TiTaAlC (P63mc, hexagonal)
functional: r2SCAN
density: 7.94 g/cm³
energy above competing phases: -8 meV/atom
cohesive energy: 6.70 eV/atom
states at Fermi level: 0.32 per eV per atom

Sr4V4O11 (C2, monoclinic)
functional: r2SCAN+U+rVV10
density: 5.01 g/cm³
energy above competing phases: 3 meV/atom

SbTeSe (C2/m, monoclinic)
functional: r2SCAN+rVV10
density: 5.96 g/cm³
energy above competing phases: 50 meV/atom
cohesive energy: 2.82 eV/atom

MnGa2 (P4/mmm, tetragonal)
functional: r2SCAN
density: 6.59 g/cm³
energy above competing phases: 20 meV/atom
cohesive energy: 3.13 eV/atom
states at Fermi level: 0.50 per eV per atom

Zr4Co2In4Sn (P2/m)
functional: r2SCAN
density: 7.88 g/cm³
energy above competing phases: 22 meV/atom
cohesive energy: 4.51 eV/atom
states at Fermi level: 0.28 per eV per atom

HgCdSeS (R3m)
functional: r2SCAN+rVV10
density: 6.53 g/cm³
energy above competing phases: 37 meV/atom
cohesive energy: 2.45 eV/atom

LiNbO3-type MgTiO3
functional: r2SCAN
density: 3.92 g/cm³
energy above competing phases: 21 meV/atom
cohesive energy: 6.20 eV/atom
experimental value: MgTiO3 (R-3): density 3.85 g/cm³

Co3GaSn5 (C2/m)
functional: r2SCAN
density: 7.53 g/cm³
energy above competing phases: 123 meV/atom
cohesive energy: 3.62 eV/atom
states at Fermi level: 0.23 per eV per atom

RbBiO2 (C2/c, monoclinic)
functional: r2SCAN
density: 6.34 g/cm³
energy above competing phases: -27 meV/atom
cohesive energy: 3.64 eV/atom

ThZr2Co9 (R-3m)
functional: r2SCAN
density: 9.35 g/cm³
energy above competing phases: 46 meV/atom
cohesive energy: 5.13 eV/atom
states at Fermi level: 1.03 per eV per atom

Mo2C (P-31m, trigonal)
functional: r2SCAN
density: 9.07 g/cm³
energy above competing phases: 19 meV/atom
cohesive energy: 6.41 eV/atom
states at Fermi level: 0.64 per eV per atom
experimental value: Mo2C (cph (L'_3), P63/mmc): density 9.18 g/cm³ (293 K); Mo2C (β, hexagonal, P63/mmc): cohesive energy 7.18 eV per atom (atomization energy from thermochemical data at 298 K)

MnZnGe (F-43m)
functional: r2SCAN
density: 6.24 g/cm³
energy above competing phases: 164 meV/atom
cohesive energy: 2.81 eV/atom
states at Fermi level: 0.26 per eV per atom

Ni4GeB (P21/m, monoclinic)
functional: r2SCAN
density: 8.52 g/cm³
energy above competing phases: 64 meV/atom
cohesive energy: 4.98 eV/atom
states at Fermi level: 0.54 per eV per atom

colquiriite-type LiCaCrF6
functional: r2SCAN+U
density: 3.23 g/cm³
energy above competing phases: -18 meV/atom

Mn2AlGe (I4mm, tetragonal)
functional: r2SCAN
density: 5.60 g/cm³
energy above competing phases: 119 meV/atom
cohesive energy: 3.60 eV/atom
states at Fermi level: 0.28 per eV per atom

orthorhombic LaScO3
functional: r2SCAN
density: 5.78 g/cm³
energy above competing phases: -63 meV/atom
cohesive energy: 7.13 eV/atom
experimental value: density 5.786 g/cm³ (perovskite, from unit-cell volume)

Co2Si (Pnma)
functional: OFR2
density: 7.83 g/cm³
states at Fermi level: 0.80 per eV per atom
experimental value: density 7.46 g/cm³ (X-ray)

InAlO3 (P63/mmc, hexagonal)
functional: r2SCAN
density: 5.80 g/cm³
energy above competing phases: 32 meV/atom
cohesive energy: 5.45 eV/atom

Sc2CuSi2 (C2/m)
functional: r2SCAN
density: 4.21 g/cm³
energy above competing phases: 21 meV/atom
cohesive energy: 5.00 eV/atom
states at Fermi level: 0.55 per eV per atom

Ru2VIn (Fm-3m, cubic)
functional: r2SCAN
density: 10.32 g/cm³
energy above competing phases: 52 meV/atom
cohesive energy: 5.13 eV/atom
states at Fermi level: 0.15 per eV per atom

YTh3As4 (Pm-3m, cubic)
functional: r2SCAN
density: 8.44 g/cm³
energy above competing phases: 7 meV/atom
cohesive energy: 5.83 eV/atom
states at Fermi level: 0.49 per eV per atom

La3MoO6 (R-3)
functional: r2SCAN+U
density: 6.12 g/cm³
energy above competing phases: 45 meV/atom

Y6Ga2N (Fm-3m, cubic)
functional: PBEsol
density: 5.48 g/cm³
energy above competing phases: 87 meV/atom
states at Fermi level: 0.52 per eV per atom

RbAg2Br3 (Cmcm, orthorhombic)
functional: r2SCAN+rVV10
density: 4.75 g/cm³
energy above competing phases: 40 meV/atom
cohesive energy: 2.85 eV/atom

Mg2SnGeN4 (Pmn21)
functional: r2SCAN
density: 4.82 g/cm³
energy above competing phases: 19 meV/atom
cohesive energy: 4.31 eV/atom

H2S5 (C2/c)
functional: r2SCAN+D4
density: 1.86 g/cm³
energy above competing phases: 40 meV/atom

Li3SbO4 (P2/c, monoclinic)
functional: r2SCAN
density: 4.55 g/cm³
energy above competing phases: -42 meV/atom
cohesive energy: 4.35 eV/atom

MnTaOF5·4H2O (P21)
functional: r2SCAN+U+rVV10
density: 3.50 g/cm³
energy above competing phases: 3 meV/atom

m-ZrO2
functional: r2SCAN
density: 5.78 g/cm³
energy above competing phases: -364 meV/atom
cohesive energy: 7.53 eV/atom
experimental value: density 5.68 g/cm³ (α), cohesive energy 7.59 eV per atom (atomization enthalpy at 298 K, from measured heats, thermochemical cycle)

Cu2BeGeS4 (I-42m, tetragonal)
functional: r2SCAN
density: 4.08 g/cm³
energy above competing phases: 26 meV/atom
cohesive energy: 4.00 eV/atom

Li3CuO3 (P42/mnm, tetragonal), non-spin-polarized
functional: r2SCAN+U
density: 3.29 g/cm³
experimental value: Li3CuO3 (Li3AuO3 type, P42/mnm): density 3.17 g/cm³ (powder)

Cd3ZnSe4 (P-43m)
functional: r2SCAN+rVV10
density: 5.57 g/cm³
energy above competing phases: 9 meV/atom
cohesive energy: 2.80 eV/atom